Ga$_6$N$_3$P$_2$As (Pm, #6) by DFT-r2SCAN → average Ga nearest-neighbor distance 1.999 Å